Simulation summary

compound & symmetry & case & functional & remark & result \\
\hline
Rh-Pt-Al compound RhPt$_{2}$Al$_{4}$ & C2/m & - & HSEsol & - & density of states N(E) averaged over approximately E$_{F}$ ± 0.4 eV 0.120 states/eV per atom \\
Mg-Ti-Rh-Zn compound MgTiRh$_{4}$Zn$_{2}$ & P4/mmm & Ga$_{\mathrm{Zn}}$ center (site 1 of 2), 1 of 8 replaced & vdW-DF2 & - & density of states N(E) averaged over approximately E$_{F}$ ± 0.4 eV 0.375 states/eV per atom \\
titanium molybdenum vanadium sulfide (TiMo$_{2}$VS$_{8}$) & P3m1 & - & LDA & - & density of states N(E) averaged over approximately E$_{F}$ ± 0.4 eV 0.316 states/eV per atom; max. atomic spin moment m$_{s}$ 0.000 μ_B \\
Ti$_{10}$BC$_{5}$Si$_{4}$ & P2/m & - & r2SCAN & - & density of states N(E) averaged over approximately E$_{F}$ ± 0.4 eV 0.318 states/eV per atom; ΔH$_{mix}$ relative to Ti$_{5}$C$_{3}$Si$_{2}$ (R-3m) and Ti$_{5}$B$_{3}$Si$_{2}$ (R-3m) -7.005 meV per atom \\
InSn2Sb3 & I4/mmm & - & LDA & doubtful & density of states N(E) averaged over approximately E$_{F}$ ± 0.4 eV 0.499 states/eV per atom \\
Y2Ni3AlSi4 & P-4m2 & neutral Si vacancy (site 1 of 3), 30-atom cell & N12 & - & density of states N(E) averaged over approximately E$_{F}$ ± 0.4 eV 0.402 states/eV per atom \\
mitrofanovite Pt$_{3}$Te$_{4}$ & - & Ag$_{\mathrm{Pt}}$ center (next to 3 Pt and 3 Te), 1 of 12 replaced & HSE06 & - & density of states N(E) averaged over approximately E$_{F}$ ± 0.4 eV 0.265 states/eV per atom \\
Li-Tl compound Li$_{3}$Tl & Fm-3m & Sn$_{\mathrm{Tl}}$ center, 1 of 8 replaced & PBEsol & - & density of states N(E) averaged over approximately E$_{F}$ ± 0.4 eV 0.377 states/eV per atom \\
Sc4Pt2PdAg & R-3m & Hf substituting for Sc (8-fold site), 1 in 16 & PBEsol & - & density of states N(E) averaged over approximately E$_{F}$ ± 0.4 eV 0.729 states/eV per atom \\
strontium silver copper antimonide (SrAgCu$_{2}$Sb$_{2}$) & P-3m1 & Hf$_{\mathrm{Sr}}$ center, 1 of 4 replaced & HSE06 & doubtful: this method may have relaxed the cell to another structure than the given one & density of states N(E) averaged over approximately E$_{F}$ ± 0.4 eV 0.240 states/eV per atom \\
Ti5Ta3C4 & Cm & B substituting for C (next to 2 Ta and 4 Ti), 1 in 8 & PBEsol & - & density of states N(E) averaged over approximately E$_{F}$ ± 0.4 eV 0.606 states/eV per atom \\
Ag3Cu4 & I4mm & Zn substituting for Cu (site 2 of 4), 12.5% Zn & PBEsol & - & density of states N(E) averaged over approximately E$_{F}$ ± 0.4 eV 0.293 states/eV per atom \\
La-In-Ga compound La$_{2}$InGa & P4/mmm & Sn$_{\mathrm{Ga}}$ center, 1 of 8 replaced & optPBE-vdW & - & density of states N(E) averaged over approximately E$_{F}$ ± 0.4 eV 0.771 states/eV per atom \\
In$_{8}$N$_{5}$As$_{3}$ & P3m1 & Pb$_{\mathrm{In}}$ center (site 2 of 8), 1 of 24 replaced & PBEsol & - & density of states N(E) averaged over approximately E$_{F}$ ± 0.4 eV 0.147 states/eV per atom \\
V2W3CN4 & Amm2 & - & r2SCAN+SOC & - & density of states N(E) averaged over approximately E$_{F}$ ± 0.4 eV 0.363 states/eV per atom \\
Ti-Cu-Al compound Ti$_{3}$Cu$_{4}$Al & Pmm2 & Fe$_{\mathrm{Cu}}$ center (site 3 of 3), 1 of 16 replaced & r2SCAN+rVV10 & - & density of states N(E) averaged over approximately E$_{F}$ ± 0.4 eV 0.673 states/eV per atom; spin polarisation in the vicinity of the Fermi level -4.63 %; net μ$_{spin}$ per cell 2 μ_B; max. atomic spin moment m$_{s}$ 2.330 μ_B \\
rubidium copper selenide (RbCu$_{4}$Se$_{3}$) & P4/mmm & Zn$_{\mathrm{Cu}}$ center, 1 of 16 replaced & vdW-DF3-opt2 & - & density of states N(E) averaged over approximately E$_{F}$ ± 0.4 eV 0.396 states/eV per atom \\
Pt-Ni compound Pt$_{4}$Ni & I4/m & - & r2SCAN & - & density of states N(E) averaged over approximately E$_{F}$ ± 0.4 eV 1.109 states/eV per atom; spin polarisation in the vicinity of the Fermi level -29.25 %; max. atomic spin moment m$_{s}$ 1.068 μ_B \\
ZrHfCS & P-3m1 & - & HSE06 & - & density of states N(E) averaged over approximately E$_{F}$ ± 0.4 eV 0.177 states/eV per atom \\
Ca-Mg compound Ca$_{5}$Mg & P-62m & - & r2SCAN+D3(BJ)-ATM & - & density of states N(E) averaged over approximately E$_{F}$ ± 0.4 eV 1.040 states/eV per atom \\
dicobalt carbide & Pnnm & Sn$_{\mathrm{Co}}$ center, 1 of 16 replaced & SOGGA & - & density of states N(E) averaged over approximately E$_{F}$ ± 0.4 eV 0.845 states/eV per atom \\
cobalt nickel indium antimonide (CoNiInSb) & Pmma & Co$_{\mathrm{Sb}}$[0] center, 32 atoms/cell & HSE06 & - & density of states N(E) averaged over approximately E$_{F}$ ± 0.4 eV 0.362 states/eV per atom; spin polarisation in the vicinity of the Fermi level 1.32 %; net μ$_{spin}$ per cell 14.84 μ_B; max. atomic spin moment m$_{s}$ 2.329 μ_B \\
indium monobismuthide & P4/nmm & - & HSE03 & - & density of states N(E) averaged over approximately E$_{F}$ ± 0.4 eV 0.272 states/eV per atom \\
SrMg6Au4 & P-6m2 & neutral O interstitial, 33-atom cell & MGGAC & - & density of states N(E) averaged over approximately E$_{F}$ ± 0.4 eV 0.381 states/eV per atom \\
β-CuPd & - & Re$_{\mathrm{Cu}}$ center, 1 of 16 replaced & HSE06 & - & density of states N(E) averaged over approximately E$_{F}$ ± 0.4 eV 0.302 states/eV per atom \\
VPdS2 & P-6m2 & - & OFR2 & - & density of states N(E) averaged over approximately E$_{F}$ ± 0.4 eV 0.620 states/eV per atom \\
palladium gallium oxide (PdGaO$_{2}$) & P6$_{3}$/mmc & Si$_{\mathrm{Ga}}$ center, with 12.5% silicon & SCAN & - & density of states N(E) averaged over approximately E$_{F}$ ± 0.4 eV 0.193 states/eV per atom \\
Sr3PtGa3Ge2 & P31m & - & HSE12s & - & density of states N(E) averaged over approximately E$_{F}$ ± 0.4 eV 0.340 states/eV per atom \\
hafnium titanium nitride (Hf$_{3}$TiN$_{4}$) & C2/m & V$_{\mathrm{N}}$[0] center (site 4 of 5), 48 atoms/cell & HSE06 & - & density of states N(E) averaged over approximately E$_{F}$ ± 0.4 eV 0.284 states/eV per atom \\
Ta-Nb-W compound Ta$_{3}$NbW$_{4}$ & Pmmm & V$_{\mathrm{Ta}}$[0] center (site 1 of 2), 32 atoms/cell & PBEsol & - & density of states N(E) averaged over approximately E$_{F}$ ± 0.4 eV 0.777 states/eV per atom \\
V2Fe5 & I4/mmm & - & PBEsol & - & density of states N(E) averaged over approximately E$_{F}$ ± 0.4 eV 0.824 states/eV per atom; spin polarisation in the vicinity of the Fermi level 26.87 %; max. atomic spin moment m$_{s}$ 2.453 μ_B \\
WRh3 & P63/mmc & Sn substituting for W, 25% Sn & HSE06 & - & density of states N(E) averaged over approximately E$_{F}$ ± 0.4 eV 0.545 states/eV per atom \\